Calculated properties

[HSE06] oxygen vacancy with 2 incorporated hydrogen atoms near the interface of amorphous La2O3 on amorphous SiO2, 1.8 Å into the amorphous La2O3 from interface 1 (remark: one site in one model; includes a wider rearrangement of the stack; this method missed its lab check): transition level above valence band of amorphous La2O3 (+2/0) = 3.34 eV